1. AuRbGeS3 in C2/m: r2SCAN+rVV10 m*_h,b 0.75 m0, m* of holes at 11° from the a-axis 1.3 m0, hole mass 11° off the ab-plane normal 2.6 m0
2. K3Cr(O2)4 in I-42m: DFT (r2SCAN) total magnetic moment per atom 0.08 Bohr magnetons per atom
3. zero-dimensional perovskite SnCs4Br6: r2SCAN+rVV10 occupied Br 4p band center relative to the valence band maximum -1.83 eV
4. C9H10O4 in P-1: r2SCAN+rVV10 shifted to the HSE06 gap refractive index at 589 nm at 37° to the c axis 1.51, principal refractive index at 589 nm (33° from b) 1.87, 589 nm refractive index along an indicatrix axis inclined at 33° to a 2.06
5. Sc2NiRu in P4/mmm: DFT (r2SCAN) cell volume per atom 15.9 Å3/atom
6. Mn2CaGe2 in I4/mmm: DFT (r2SCAN) enthalpy of formation -0.52 eV atom⁻¹
7. La2Rh5ZnB2 in P4/mbm: DFT (r2SCAN) cell volume per atom 15.2 Å3/atom
8. NpHgTl2I6 in R3: r2SCAN+rVV10 effective DOS N_v (T = 300 K) 2.1e+19 cm^-3, energy offset ΔE to the next same-spin valence band 0.14 eV, energy separation between the spin-up and spin-down valence-band maxima 0.12 eV
9. RaNaPO4 in P3m1: r2SCAN shifted to the HSE06 gap n_⊥c (λ = 589 nm) 1.67, refractive index along the c axis at 589 nm 1.69
10. SnBi12O20 in I23, Sn-119 Mossbauer data: DFT (r2SCAN) Sn isomer shift relative to CaSnO3 or SnO2 0.58 mm/s, nuclear quadrupole splitting of Sn 0.00 mm/s
11. CrFeN2 in I-42d: DFT (r2SCAN) average Bader charge of Fe 1.32 e, average Bader charge of Cr 1.62 e, average Bader charge of N -1.47 e
12. Pt2PdP in Cmcm: DFT (r2SCAN) unscreened free-electron (Drude) plasma energy 4.79 eV, minimum Drude plasma frequency over polarization directions 3.97 eV, position of the lowest plasmon resonance 20.37 eV, plasmonic quality factor −ε_1/ε_2 at 633 nm 0.05, total solar absorptance of an opaque surface 43 %, VLT (10 nm film) 23 %
13. Mn5Ir in Amm2: DFT (r2SCAN) average volume of manganese atoms by Bader partitioning 12.7 Å3, average volume of iridium atoms by Bader partitioning 21.6 Å3
14. FrK2Ag3As2 in R-3m: r2SCAN+rVV10 number of electrons in occupied 3p states per K atom 6.0, occupied K 3p band center relative to the valence band maximum -14.50 eV, number of electrons in occupied 4d states per Ag atom 9.8, occupied Ag 4d band center relative to the valence band maximum -4.09 eV, number of electrons in occupied 4s states per As atom 1.8, occupied As 4s band center relative to the valence band maximum -9.90 eV
15. Ga6InCa2 in P-3m1: DFT (r2SCAN) unscreened free-electron (Drude) plasma energy 5.13 eV, minimum Drude plasma frequency over polarization directions 3.67 eV, position of the lowest plasmon resonance 12.95 eV, plasmonic quality factor −ε_1/ε_2 at 633 nm 0.56, total solar absorptance of an opaque surface 29 %, VLT (10 nm film) 18 %
16. Ti2FeMnO6 in P1: hybrid DFT (HSE06) calculated lowest direct bandgap 2.66 eV